4H-SiC, C monovacancy, 4H structure, charge state +2, at the carbon site coordinated by 4 silicon atoms at 1.89 Å
functional: DFT-r2SCAN
remark: such values missed their lab check; the frozen core may make Si's shifts 10 to 20% too large
initial-state Si 2p binding-energy shift from the perfect crystal (mean over 3 atoms 2.0 Å from the defect's centre): 1.38 eV
initial-state Si 2p binding-energy shift from the perfect crystal (one atom 2.1 Å from the defect's centre): 1.48 eV

InGaZnO4 (amorphous, low density, 4.75 g/cm³), O atom (bonded to 1 In, 1 Ga and 1 Zn; 2.80 Å from the defect) at an O vacancy holding one H (charge -1; as H on metal; the missing O was bonded to 2 In and 1 Ga; nearest metals Ga at 1.9 Å, In at 2.0 Å, In at 3.1 Å, Zn at 3.1 Å and In at 3.8 Å)
functional: HSE06 on r²SCAN geometries
remark: such values missed their lab check; a learned potential made the glass; it may ionize in a larger cell; metals trap two of the electrons, and in HSE06 such forms are almost never as stable as charge +1
quadrupole coupling C_Q of ¹⁷O: 5.09 MHz

rutile GeO2 [P42/mnm], Y on Ge's site, charge -1
functional: DFT-r2SCAN
distance from Y to O (the 2 nearest O): 2.11 Å
distance from Y to O (the 3rd to 6th nearest O): 2.14 Å

HfC [Fm-3m], Cu incorporated on the C sublattice, chemical potentials bounded by the elemental phases or spontaneous vacancy formation, competing compounds not considered
functional: RPBE on r²SCAN geometries
remark: not checked against measurements
solution energy (Hf-rich, Cu from bulk Cu): 2.19 eV
solution energy (C-rich, Cu from bulk Cu): 3.31 eV